{"formula": "dissociative electron attachment to gas-phase InCl₃(py) yielding Cl⁻ and InCl₂(py)", "case": "py: pyridine", "xc": "PBE0-D3(BJ)//ωB97X-D3(BJ)", "remark": "not checked against measurements", "thermochemical reaction threshold ΔE(0 K) [eV]": 0.44}
{"formula": "the gas-phase ion-pair formation e⁻ + WF6(NMe3) → WF6⁻ + NMe3⁺ + e⁻", "xc": "PBE0-D3(BJ)//ωB97X-D3(BJ)", "remark": "not checked against measurements", "thermochemical reaction threshold ΔE(0 K) [eV]": 4.99}
{"formula": "dissociative electron capture by gaseous Hf(GeH₃)Cl₃ to form the HfCl₃⁻ anion and neutral GeH₃", "xc": "PBE0-D3(BJ)//ωB97X-D3(BJ)", "remark": "not checked against measurements", "thermochemical reaction threshold ΔE(0 K) [eV]": 1.42}
{"formula": "electron-attachment-induced fragmentation of vapor-phase SiH₂ClI into SiH₂I⁻ and neutral Cl", "xc": "ωB97M-V//ωB97X-D3(BJ)", "remark": "not checked against measurements", "thermochemical reaction threshold ΔE(0 K) [eV]": 2.38}
{"formula": "I⁻ + CHClBr⁺ ion-pair channel of gas-phase CHClBrI under electron impact", "xc": "ωB97M-V//ωB97X-D3(BJ)", "remark": "not checked against measurements", "thermochemical reaction threshold ΔE(0 K) [eV]": 7.02}
{"formula": "NH₂⁻ + SnCl₃ fragmentation channel in DEA to gaseous SnCl₃(NH₂)", "xc": "ωB97M-V//ωB97X-D3(BJ)", "remark": "not checked against measurements", "thermochemical reaction threshold ΔE(0 K) [eV]": 2.36}
{"formula": "gas-phase dissociative ionization e⁻ + SiMe → Si + CH3⁺ + 2 e⁻", "xc": "CCSD(T)//ωB97X-D3(BJ)", "remark": "not checked against measurements", "thermochemical reaction threshold ΔE(0 K) [eV]": 12.74}
{"formula": "the gas-phase ion-pair formation e⁻ + HNiPr2 → (CH3)2CHNHC(CH3)2⁺ + H⁻ + e⁻", "case": "parent molecule: diisopropylamine", "xc": "ωB97M-V//ωB97X-D3(BJ)", "remark": "not checked against measurements", "thermochemical reaction threshold ΔE(0 K) [eV]": 7.80}
{"formula": "gas-phase dissociative electron attachment e⁻ + MoCpMe2 → MoCpMe + CH3⁻", "xc": "PBE0-D3(BJ)//ωB97X-D3(BJ)", "remark": "not checked against measurements; a ground state's spin is unsure", "thermochemical reaction threshold ΔE(0 K) [eV]": 2.40}
{"formula": "gas-phase dissociative ionization e⁻ + Hf(NH2)(NMe2)2 → Hf(NMe2)2 + NH2⁺ + 2 e⁻", "xc": "ωB97M-V//ωB97X-D3(BJ)", "remark": "not checked against measurements", "thermochemical reaction threshold ΔE(0 K) [eV]": 15.32}
{"formula": "the gas-phase dissociative ionization e⁻ + SnMe2(vinyl) → SnMe(vinyl) + CH3⁺ + 2 e⁻", "xc": "r2SCAN-D4//ωB97X-D3(BJ)", "remark": "not checked against measurements", "thermochemical reaction threshold ΔE(0 K) [eV]": 11.70}
{"formula": "the gas-phase dissociative electron attachment e⁻ + MoCl3(NH2) → MoCl3 + NH2⁻", "xc": "ωB97M-V//ωB97X-D3(BJ)", "remark": "not checked against measurements", "thermochemical reaction threshold ΔE(0 K) [eV]": 2.34}
{"formula": "electron-attachment-induced fragmentation of vapor-phase H₂CS into CH₂⁻ and neutral S", "xc": "r2SCAN-D4//ωB97X-D3(BJ)", "remark": "not checked against measurements", "thermochemical reaction threshold ΔE(0 K) [eV]": 4.80}
{"formula": "the gas-phase dissociative ionization e⁻ + Ru(allyl)(cod) → Ru(allyl) + cod⁺ + 2 e⁻", "case": "cod: 1,5-cyclooctadiene", "xc": "B2GP-PLYP-D3(BJ)//ωB97X-D3(BJ)", "remark": "not checked against measurements", "thermochemical reaction threshold ΔE(0 K) [eV]": 11.84}
{"formula": "gas-phase dissociative ionization e⁻ + InMe2(PH3) → InMe(PH3)⁺ + CH3 + 2 e⁻", "xc": "r2SCAN-D4//ωB97X-D3(BJ)", "remark": "not checked against measurements", "thermochemical reaction threshold ΔE(0 K) [eV]": 7.83}
{"formula": "the gas-phase dissociative ionization e⁻ + MoCl2(NH2) → MoCl2 + NH2⁺ + 2 e⁻", "xc": "B2GP-PLYP-D3(BJ)//ωB97X-D3(BJ)", "remark": "not checked against measurements", "thermochemical reaction threshold ΔE(0 K) [eV]": 14.79}